(101̄0)-oriented Ta₂RuN₃ surface in #189, 13.3 Å thin film | r²SCAN | density of electronic states g(E) within roughly 0.2 eV on either side of the Fermi level: 0.550 states/eV per atom
(100)-oriented CSi₇ surface in #12, 11.2 Å thin film | r²SCAN | density of electronic states g(E) within roughly 0.2 eV on either side of the Fermi level: 0.327 states/eV per atom
CeGa₂ in #191 | BLYP+SOC | density of electronic states g(E) within roughly 0.2 eV on either side of the Fermi level: 2.309 states/eV per atom | highest spin moment of any atom: 0.600 μ_B | maximum absolute local orbital moment: 0.422 μ_B
(010)-oriented Ti₅Ge surface in #65, 12.7 Å thin film | r2SCAN+SOC | density of electronic states g(E) within roughly 0.2 eV on either side of the Fermi level: 1.473 states/eV per atom
(110)-oriented MgPtNiAl surface in #216, 17.0 Å thin film | DFT-LDA | density of electronic states g(E) within roughly 0.2 eV on either side of the Fermi level: 0.503 states/eV per atom
Sr₃In₄Ge₂ in #12 | WC | density of electronic states g(E) within roughly 0.2 eV on either side of the Fermi level: 0.262 states/eV per atom
(110)-oriented V₃Mo surface in #63, 4.9 Å thin film | r²SCAN | density of electronic states g(E) within roughly 0.2 eV on either side of the Fermi level: 1.015 states/eV per atom
(112̄0)-oriented TaWCN surface in #187, 7.3 Å thin film | HSE | density of electronic states g(E) within roughly 0.2 eV on either side of the Fermi level: 0.408 states/eV per atom
Ti₃AuAl₂ in #65 | GGA-PBEsol | density of electronic states g(E) within roughly 0.2 eV on either side of the Fermi level: 1.010 states/eV per atom | G_Hill: 59.34 GPa | Young's modulus (Voigt–Reuss–Hill average): 155.4 GPa | Poisson's ratio (Hill): 0.309 | aggregate compressional wave velocity V_P: 5.577 km/s | polycrystalline shear wave velocity: 2.929 km/s
(100)-oriented NbSiSb surface in #129, 3.6 Å thin film | r2SCAN+SOC | density of electronic states g(E) within roughly 0.2 eV on either side of the Fermi level: 1.074 states/eV per atom
Pt2PdIn4 in R-3m, (10-11) surface, 7.2 Å film | r²SCAN (remark: doubtful: the k-mesh, or the interpolation on it, may be too coarse) | density of electronic states g(E) within roughly 0.2 eV on either side of the Fermi level: 0.396 states/eV per atom
CaYRhGa in #38 | GGA-PBEsol | density of electronic states g(E) within roughly 0.2 eV on either side of the Fermi level: 0.677 states/eV per atom | mean Fermi speed: 3.597 10⁵ m/s | G_Hill: 22.86 GPa | Young's modulus (Voigt–Reuss–Hill average): 61.31 GPa | Poisson's ratio (Hill): 0.341 | aggregate compressional wave velocity V_P: 4.125 km/s
(101̄0)-oriented YZrP₂ surface in #166, 6.6 Å thin film | r²SCAN | density of electronic states g(E) within roughly 0.2 eV on either side of the Fermi level: 0.633 states/eV per atom
La2Ni2Ga in P4/mbm | r²SCAN | density of electronic states g(E) within roughly 0.2 eV on either side of the Fermi level: 0.660 states/eV per atom
Ru₄Ir₄Co in #139 | HSE | density of electronic states g(E) within roughly 0.2 eV on either side of the Fermi level: 0.720 states/eV per atom
(112̄0)-oriented LaYBi₂ surface in #166, 9.1 Å thin film | TM | density of electronic states g(E) within roughly 0.2 eV on either side of the Fermi level: 0.242 states/eV per atom
Hf4C2AsSe in P-6m2, (11-20) surface, 5.1 Å film | r²SCAN | density of electronic states g(E) within roughly 0.2 eV on either side of the Fermi level: 0.568 states/eV per atom
(100)-oriented RuPd₂NiGe₂ surface in #137, 7.3 Å thin film | r²SCAN | density of electronic states g(E) within roughly 0.2 eV on either side of the Fermi level: 0.535 states/eV per atom
Hf5PtZn4 in P4/mmm | r2SCAN+D3(BJ)-ATM+SOC | density of electronic states g(E) within roughly 0.2 eV on either side of the Fermi level: 0.495 states/eV per atom
(110)-oriented rock-salt tin arsenide surface in #225, 4.0 Å thin film | r2SCAN+rVV10 | density of electronic states g(E) within roughly 0.2 eV on either side of the Fermi level: 0.738 states/eV per atom
(010)-oriented Pd₃Ag₂Sn surface in #65, 18.4 Å thin film | HSE | density of electronic states g(E) within roughly 0.2 eV on either side of the Fermi level: 0.199 states/eV per atom
AuSb₂S₂ in #11 | r2SCAN+rVV10 | density of electronic states g(E) within roughly 0.2 eV on either side of the Fermi level: 0.177 states/eV per atom
MgYNiCu in #216 | OFR2 | density of electronic states g(E) within roughly 0.2 eV on either side of the Fermi level: 0.692 states/eV per atom | mean Fermi speed: 5.346 10⁵ m/s
Sr₆Sb₃O₂, (101) thin film, around 15 Å in thickness, indices relative to the ordered structure's axes, outermost O exchanged for S | HSEsol | density of electronic states g(E) within roughly 0.2 eV on either side of the Fermi level: 0.453 states/eV per atom